First-principles data

When an O vacancy near the interface of amorphous La2O3 on amorphous HfO2 (0.4 Å into the amorphous La2O3 from interface 2, at a site bonded to 1 Hf + 3 La) is calculated with DFT-r2SCAN (remark: one site in one model; the glass itself may hold the carrier; the same calculation in HSE06 missed its lab check), the transition level above valence band of amorphous La2O3 (+1/0) is 3.14 eV.
When near-interfacial V_O defect containing 2 added H atoms, a-La2O3 on a-SiO2 (6.0 Å deep in a-SiO2, measured from interface 1) is calculated with DFT-r2SCAN (remark: one site in one model; a metastable level in HSE06; the passivant doesn't stay bonded at the defect; the defect moves or rebonds away from this site; includes a wider rearrangement of the stack; its rebonding leaves an atom further out short of a bond; an unsure charge correction; the same calculation in HSE06 missed its lab check), the transition level above valence band of amorphous La2O3 (+4/+3) is 0.41 eV.